DFT results

Calculations on Y3Mg4Ni4 in No. 71 with r2SCAN yield a mean Bader charge on yttrium atoms of 1.50 e, a mean Bader charge on magnesium atoms of 1.36 e and a mean Bader charge on nickel atoms of -2.49 e. With r2SCAN, we obtain for Ac3Ga6O14 in No. 150 a mean Bader charge on gallium atoms of 1.93 e, a mean Bader charge on actinium atoms of 2.36 e and a mean Bader charge on oxygen atoms of -1.33 e.